{"formula": "Ga₂InTl₃I₆", "sg": "C2/m", "xc": "r2SCAN+rVV10", "average volume per atom [Å³/atom]": 39.2}
{"formula": "CsAuBr2", "sg": "R-3m", "xc": "r2SCAN+rVV10 shifted to the HSE06 gap", "direct absorption edge (α = 1 μm⁻¹) [eV]": 5.05, "calculated offset of the absorption onset above the band gap [eV]": 0.56, "direct absorption edge (α = 10 μm⁻¹) [eV]": 5.81, "absorption coefficient at 589 nm from direct transitions [per μm]": 0.00, "theoretical maximum power conversion efficiency of a 0.5 μm thick solar cell from direct absorption [%]": 0.0}
{"formula": "AlOsTaMg", "sg": "F4̄3m", "xc": "r2SCAN", "average volume per atom [Å³/atom]": 15.5}
{"formula": "zirconium(III) iodide", "sg": "P6₃/mcm", "expt.": "density 5.18 g/cm³ (hexagonal)", "xc": "r2SCAN+rVV10", "G-modulus [GPa]": 11.7, "elastic modulus [GPa]": 28.1, "transverse contraction ratio": 0.20, "mass per unit volume [g/cm³]": 5.18, "K [GPa]": 14.2, "A^U": 0.98}
{"formula": "RuVTa", "sg": "P4/nmm", "xc": "r2SCAN", "ε2^inter(3 eV)": 28, "ε2^inter(5 eV)": 12}
{"formula": "Bi₂Ru₃Zr₂", "sg": "R3m", "xc": "r2SCAN", "calculated direct band gap with SOC [eV]": 0.38}
{"formula": "FeW3(PO4)6", "sg": "P1", "xc": "r2SCAN+U", "me* [m₀]": 5.70}
{"formula": "Ce₂Na₃Cl₈", "sg": "C2/m", "xc": "HSE06", "calculated VBM–CBM gap [eV]": 0.40}
{"formula": "AlHf₄C₂N", "sg": "P6₃/mmc", "xc": "r2SCAN", "number of electrons in occupied 5d states per Hf atom": 2.7, "mean energy of the filled hafnium 5d states measured from the Fermi level [eV]": -3.36, "number of electrons in occupied 3p states per Al atom": 2.2, "mean energy of the filled aluminum 3p states measured from the Fermi level [eV]": -2.29, "number of electrons in occupied 2p states per C atom": 3.3, "mean energy of the filled carbon 2p states measured from the Fermi level [eV]": -3.54}
{"formula": "TiV2C", "sg": "Cmcm", "xc": "r2SCAN", "heat of formation [eV per atom]": -0.44}
{"formula": "CaNiSi", "sg": "C2/m", "xc": "r2SCAN", "average net Bader charge per Ca atom [e]": 1.36, "average net Bader charge per Ni atom [e]": -0.83, "average net Bader charge per Si atom [e]": -0.54}
{"formula": "YRuAl5", "sg": "P4/mmm", "xc": "r2SCAN", "average net Bader charge per Y atom [e]": 1.36, "average net Bader charge per Ru atom [e]": -4.64, "average net Bader charge per Al atom [e]": 0.66}
{"formula": "NiRh4In5", "sg": "P4/mmm", "xc": "r2SCAN", "G-modulus [GPa]": 58.7, "elastic modulus [GPa]": 157, "transverse contraction ratio": 0.34, "mass per unit volume [g/cm³]": 10.7, "K [GPa]": 164, "A^U": 1.2}
{"formula": "Mn₂CaSi₄O₁₂", "sg": "P1", "xc": "HSE06", "calculated VBM–CBM gap [eV]": 2.56}
{"formula": "InNi₂Tb₂", "sg": "Cmmm", "xc": "r2SCAN", "G-modulus [GPa]": 38.1, "elastic modulus [GPa]": 99.3, "transverse contraction ratio": 0.30, "mass per unit volume [g/cm³]": 9.00, "K [GPa]": 84.1, "A^U": 0.87}
{"formula": "Ni3RuGa4", "sg": "P4/mmm", "xc": "r2SCAN", "L* value": 76, "CIELAB a*": 0.00, "colour coordinate b*": 11, "C*ab": 11}
{"formula": "Sc₄P₃S", "sg": "Pm3̄m", "xc": "r2SCAN", "Sc 3d contribution to N(EF) in states per eV per Sc atom": 0.35, "P 3p contribution to N(EF) in states per eV per P atom": 0.064, "S 3p contribution to N(EF) in states per eV per S atom": 0.041}
{"formula": "Sn₂BiYO₇", "sg": "Imma", "xc": "r2SCAN", "me* [m₀]": 0.52}
{"formula": "MnCd₄S₅", "sg": "R3m", "xc": "r2SCAN+rVV10", "m* of holes parallel to the (001) plane [m₀]": 3.9, "hole effective mass along the c axis [m₀]": 0.94}
{"formula": "VAlLa₃Se₇", "sg": "P6₃", "xc": "r2SCAN+rVV10 shifted to the HSE06 gap", "n∞": 2.59, "electronic contribution to the dielectric constant": 6.73, "n(589 nm)": 2.77, "double refraction at long wavelengths": 0.003, "birefringence at a wavelength of 589 nm": 0.010, "direct absorption edge (α = 1 μm⁻¹) [eV]": 2.88}
{"formula": "Na2Rh2GeSe6", "sg": "C2/m", "xc": "r2SCAN", "heat of formation [eV per atom]": -0.74}
{"formula": "Rh₂MgLaSi₂", "sg": "P3̄m1", "xc": "r2SCAN", "⟨ε2^inter⟩ (800–2500 nm)": 19}
{"formula": "MnBiSr₂S₅", "sg": "Cmc2₁", "xc": "r2SCAN", "electron mass parallel to the c-axis [m₀]": 1.4, "electron effective mass me* along the a direction [m₀]": 1.9, "me* along b [m₀]": 7.1}
{"formula": "Ga₆Hf₁₀C", "sg": "P3̄1m", "xc": "r2SCAN", "density of states at the Fermi energy including spin-orbit interaction [per eV per atom]": 0.63}
{"formula": "CuMn₄Zr₅", "sg": "P4/mmm", "xc": "r2SCAN", "number of electrons in occupied 4d states per Zr atom": 3.3, "mean energy of the filled zirconium 4d states measured from the Fermi level [eV]": -1.81, "number of electrons in occupied 3d states per Mn atom": 5.6, "mean energy of the filled manganese 3d states measured from the Fermi level [eV]": -2.77, "number of electrons in occupied 3d states per Cu atom": 9.6, "mean energy of the filled copper 3d states measured from the Fermi level [eV]": -3.48}
{"formula": "In₆Ni₅La₇Ge₃", "sg": "P6̄", "xc": "r2SCAN", "heat of formation [eV per atom]": -0.68}
{"formula": "Ga₂Ta₃N", "sg": "P4₁32", "xc": "r2SCAN", "real dielectric function ε1(633 nm)": 5.5, "optical dielectric constant (imaginary part, 633 nm)": 22}
{"formula": "CdAgRb₂F₆", "sg": "I4/mmm", "xc": "r2SCAN", "number of electrons in occupied 4p states per Rb atom": 6.0, "occupied Rb 4p band center relative to the valence band maximum [eV]": -9.10, "number of electrons in occupied 4d states per Ag atom": 9.3, "occupied Ag 4d band center relative to the valence band maximum [eV]": -2.75, "number of electrons in occupied 4d states per Cd atom": 9.9, "occupied Cd 4d band center relative to the valence band maximum [eV]": -6.32}
{"formula": "Li5YO4", "sg": "P2/m", "xc": "HSE06", "calculated lowest direct bandgap [eV]": 5.94, "calculated E_gap with SO coupling [eV]": 5.94}
{"formula": "SnBiSbO₆", "sg": "P3̄1c", "xc": "r2SCAN", "bulk/shear modulus ratio": 2.18, "longitudinal acoustic velocity [km s⁻¹]": 5.65, "vt [km s⁻¹]": 3.01, "average acoustic velocity [km s⁻¹]": 3.37, "θD [K]": 419, "minimal lattice thermal conductivity (k_min) [W/m-K]": 1.1}
{"formula": "AuPdZrSc", "sg": "Pmm2", "xc": "r2SCAN", "density of states at the Fermi energy including spin-orbit interaction [per eV per atom]": 0.70}
{"formula": "Ho(C₂O₄)F·4H₂O", "sg": "C2/c", "xc": "r2SCAN+rVV10", "average QTAIM atomic volume of Ho [Å³]": 12.5, "average QTAIM atomic volume of H [Å³]": 2.0, "average QTAIM atomic volume of C [Å³]": 5.0, "average QTAIM atomic volume of O [Å³]": 17.0, "average QTAIM atomic volume of F [Å³]": 14.2}